At the SevenNet-0 (machine-learned potential) level, RbAgGaF₆ (C2) (remark: doubtful) shows a formation energy per atom of -2.18 eV/atom.
According to HSE, a neutral Rhᵢ center in SrRhGe₂Si (I4mm) (25-site supercell) has a near-Fermi-level density of states (DOS, window half-width ≈ 0.4 eV) of 0.333 states/eV per atom.